DFT results

compound	system	method	remark	IR intensity per cell with the field normal to the surface [km/mol]
α-cristobalite SiO2(101) with 4.9 single silanols per nm²	band of the bend of OH bonded to Hf and Si (one mode per cell) at the reacting site after the step Hf-O-H* + SiH(NMe2)3 → Hf-O-SiH(NMe2)2* + HNMe2 (earlier: HfCl4 binds at O-H and loses Cl as HCl, then H2O replaces the grafted group's Cl with OH, releasing HCl (three times)), 1.6 nm² cell	DFT-PBEsol	not checked against measurements; the product may have lower forms	14
Si(110) covered with hydrogen except at the reacting site	band of the Si-H stretch of SiH bonded to Ge and two Si (one mode per cell) at the reacting site after the step Br* + H* → HBr(g) (at two bonded surface atoms (Ge-Br and Ge-H)), A<sub>cell</sub> = 1.3 nm²	r2SCAN+rVV10	not checked against measurements; the product may have lower forms	5.1